| Compound | Case | Method | Gd self-force constant along the softest principal axis [eV/Å²] | Intermediate principal on-site spring constant k_mid of gadolinium [eV/Å²] | Maximum principal value of the onsite force-constant tensor Φii of the gadolinium atom [eV/Å²] |
|---|---|---|---|---|---|
| 4H-silicon carbide | Gd_C defect, 4H, C(k) site, q = +2, 1 unpaired e⁻, off-center Gd | r²SCAN | 8.9 | 20.4 | 41.6 |